Simulation summary

According to DFT-r2SCAN, In2GaAl3Sb6 (P31m) has a computed band gap of 0.79 eV.

According to DFT-PBEsol, Cs2RuO2Cl4 (I4/mmm) has a computed band gap of 1.34 eV.

At the DFT-HSE06 level, 2H-carborundum (P6<sub>3</sub>mc, hexagonal) shows a computed band gap of 3.16 eV. As measured, it has a band gap of 3.2 eV (2H).

At the DD-RSH-CAM level, InGaAlP3 (P3m1) shows a computed band gap of 1.97 eV.

According to WC, K<sub>2</sub>LiGaF<sub>6</sub> (Fm-3m, cubic) has a computed band gap of 6.48 eV.

According to DFT-HSE06, TiZr<sub>3</sub> (Pmm2, orthorhombic) has a computed band gap of 0.00 eV. Measurements on Ti0.25Zr0.75 (alloy, α (hcp), P63/mmc) find a band gap of 0 eV (a metal, no gap).

According to DFT-HSE06, wolframite indium orthoniobate has a computed band gap of 4.87 eV.

At the HSE06+D3 level, InBr3 (C2/m) shows a computed band gap of 3.85 eV.

According to HSE03, AsSeBr (P21/m) has a computed band gap of 1.43 eV.

At the SCAN level, beta1-Cu3Al (Fm-3m) shows a computed band gap of 0.00 eV.

At the ωB97X level, gallium(III) arsenate (Cmmm, orthorhombic) shows a computed band gap of 7.94 eV.

According to rVV10, SnWSSe<sub>3</sub> (P3m1, trigonal) (with the lattice vectors of TiWSSe<sub>3</sub>) has a computed band gap of 0.00 eV.